tetragonal As4Cd2SiSn in I-4, O replacing As (O_As)
functional: HSE
(+/−) level relative to the valence band maximum: 0.60 eV
(+/−) level's depth below the conduction band minimum: 0.32 eV

Zr2SeS3 in C2/m, Al on Zr's site, site 4i at 0.25 0 0.12
functional: HSE
remark: further charges may be stable
(0/−) level relative to the valence band maximum: 0.10 eV
(0/−) level's depth below the conduction band minimum: 1.24 eV

monoclinic B5NaO9Pb in P21/c, vacant Pb site (Va_Pb)
functional: HSE
(−/2−) level relative to the valence band maximum: 1.84 eV

rhombohedral GeSnTe2 in R3m, As replacing Ge (As_Ge)
functional: DD-RSH-CAM
remark: further charges may be stable
(+/−) level relative to the valence band maximum: 0.11 eV
(+/−) level's depth below the conduction band minimum: 0.08 eV

orthorhombic copper gold indium sulfide (CuAuIn2S4) in Fmm2, H interstitial defect (H_i)
functional: HSE
remark: further charges may be stable
(+/−) level relative to the valence band maximum: 1.64 eV
(+/−) level's depth below the conduction band minimum: 0.11 eV

Sr2InTaO6 in P21/c, In vacancy
functional: r2SCAN with HSE06 band edges
(+/0) level relative to the valence band maximum: 1.37 eV
(+/0) level's depth below the conduction band minimum: 4.47 eV

andalusite (Al2O5Si), interstitial O (O_i)
functional: r2SCAN with HSE06 band edges
(2+/+) level relative to the valence band maximum: 0.27 eV

beta-BrNZr, O replacing N (O_N)
functional: r2SCAN+rVV10 with HSE06 band edges
remark: further charges may be stable
(+/0) level relative to the valence band maximum: 2.27 eV